Computed values

orthorhombic GaNOZn (Pmc21, no. 26) by PET-MAD-S 1.6 (machine-learned potential) → volume 11.6 Å³/atom
hexagonal Ag5In (P-62m, no. 189) by r2SCAN+rVV10 → calculated electronic band gap 0.00 eV
LaCu5 (F-43m) by r²SCAN → volume 15.2 Å³/atom
Cu2In (C2/c), +2.4% biaxial strain in the (010) plane, other dimensions held by r²SCAN → mean nearest-neighbour (NN) spacing 2.675 angstrom, distance from indium to the closest atom in its first coordination shell 2.699 angstrom, maximum first-shell bond length around indium 2.981 angstrom
cubic Cr3Ru4V (Im-3m, no. 229) by PBEsol+SOC → net spin moment 0.78 μ_B/atom
tetragonal MgPd2Pt (P4/mmm, no. 123) by GGA-PBEsol → bulk modulus B0 171 GPa
Ca2O2Br2Cl (Cm) by r2SCAN+rVV10 → E_form -2.04 eV/atom
orthorhombic GaInO8W2 (Imm2, no. 44) by GGA-PBEsol → Voigt–Reuss–Hill shear modulus 73.64 GPa, isotropic Young's modulus in the Voigt–Reuss–Hill (VRH) scheme 197.5 GPa, VRH Poisson's ratio 0.341, speed of sound (longitudinal, polycrystalline) 6.062 km/s, transverse elastic wave velocity in the polycrystal 2.978 km/s, θD from elastic constants 443.2 K
orthorhombic Au2CuNb3Zn6 (Cmmm, no. 65) by GGA-PBEsol → volume 15.0 Å³/atom
BaCaTe2 (P4/mmm) by GGA-PBEsol → total (electronic + ionic) dielectric constant 18.6
tetragonal AuLa2LiO2Se2 (P-4m2, no. 115), +0.8% biaxial strain parallel to (001) by r²SCAN (remark: without LO-TO splitting) → highest-frequency Γ mode without LO–TO splitting 433 cm-1
orthorhombic N3OZr4 (Cmmm, no. 65) by AM05 → volume 11.9 Å³/atom
orthorhombic ordered Si0.5Ge0.5 (Amm2, no. 38), shear strain of +3% between the [100] and [001] directions by Tersoff (force field) → lowest ω_opt(Γ) (< 0 if imaginary) 123.6 cm-1
monoclinic CsH4N2Rb (Pm, no. 6), constrained to the CsKH4N2 lattice by GGA-PBEsol → lowest ω_opt(Γ) (< 0 if imaginary) 36.20 cm-1, orientationally averaged electronic relative permittivity εr,∞ 2.943, directionally averaged long-wavelength refractive index 1.716
trigonal Be3SeTe5Zn3 (P3m1, no. 156) by PET-MAD-S 1.6 (machine-learned potential) (remark: without LO-TO splitting) → highest-frequency Γ mode without LO–TO splitting 511 cm-1
HfMo3C2N2 (P-3m1), on the lattice of NbMo3C2N2 by HSE → calculated electronic band gap 0.00 eV
rhombohedral AlPSeZn (R3m, no. 160), +2.4% biaxial strain parallel to (0001) by r²SCAN → strain along the (0001) plane normal -1.269 %
tetragonal AuTa (P4/mmm, no. 123) by DFT-LDA → volume 16.6 Å³/atom
tetragonal BaCuGaSi2 (I-4m2, no. 119) by GGA-PBEsol (remark: without LO-TO splitting) → highest-frequency Γ mode without LO–TO splitting 365 cm-1
monoclinic P2Pd (C2/c, no. 15), -0.8% uniaxial deformation along [001] by evGW0@r2SCAN → calculated electronic band gap 0.58 eV [lab value: unstrained P2Pd (C2/c): band gap = 0.65 eV]
LiC2N3 (Cmcm) by DSH → calculated electronic band gap 7.30 eV
Al5NPAs3 (Cm) by r²SCAN → CBM effective mass 0.45 mₑ
triclinic AlHSe (P1, no. 1) by evGW0@r2SCAN → calculated electronic band gap 3.27 eV
Hf2TiSnC4 (P3m1) by MACE-MPA-0+D3(BJ) (machine-learned potential) → lowest ω_opt(Γ) (< 0 if imaginary) 61.41 cm-1
Sc2SnTe4 (Cmmm) by PET-OMat-S (machine-learned potential) → E_form -0.85 eV/atom
tetragonal MgNi2P2 (I4/mmm, no. 139) by GGA-PBEsol → bulk modulus B0 147 GPa
orthorhombic Br2Cs2I2Pt (Pmm2, no. 25) by SevenNet-0 (machine-learned potential) → lowest ω_opt(Γ) (< 0 if imaginary) 28.42 cm-1
hexagonal Ni5Pt (P-6m2, no. 187), +0.75% biaxial strain parallel to (0001) by MEAM (force field) → energy difference ΔE with respect to the unstrained lattice 1.680 meV per atom, average in-plane stress (σxx + σyy)/2 (tensile > 0) 2.955 GPa
CoSF (P3m1) by rVV10 → E_form -1.17 eV/atom
tetragonal CdHgSe4Zn2 (I-42m, no. 121) by r²SCAN (remark: doubtful) → orientationally averaged electronic relative permittivity εr,∞ 7.563, directionally averaged long-wavelength refractive index 2.750
tetragonal Ag3Al4In2Li3Se12 (I-4, no. 82) by r2SCAN+D3(BJ) → volume 24.4 Å³/atom
MgLaAg2 (R-3m) by WC (remark: without LO-TO splitting) → highest-frequency Γ mode without LO–TO splitting 248 cm-1